First-principles data

We ran r2SCAN+D3(BJ)-ATM on V$_5$Ge in Cmmm (P = 15 GPa) and found that its atomic volume is 12.3 Å^3/atom.
When SrPdH$_6$ in R$\bar{3}$m (uniaxial [0001] strain of -0.75%) is calculated with OFR2, the atomic volume is 10.0 Å^3/atom.